* w-BN (P63mc): DFT (r2SCAN) calculated band gap 5.75 eV [experiment: BN (phase not stated): band gap = 6.4 eV (300 K, indirect)]
* AuOF (R3̄): DFT (r2SCAN) calculated band gap 1.90 eV
* Ga₃Hf₂ (Fdd2): DFT (r2SCAN) calculated band gap 0.00 eV
* Ga₅CuS₈ (P4̄2m): DFT (r2SCAN) calculated band gap 1.39 eV [experiment: Ga5CuS8 (amorphous): band gap = 2.0 eV (film, spray pyrolysis)]
* RhLaSr₃O₆ (R3̄c): DFT (r2SCAN) calculated band gap 2.30 eV
* Ba3CdTa2O9 (P-3m1): DFT (r2SCAN) calculated band gap 4.10 eV
* GaCuI₄ (I4̄): r²SCAN+rVV10 calculated band gap 1.90 eV
* BaAsF5 (Pbcm): DFT (r2SCAN) calculated band gap 5.77 eV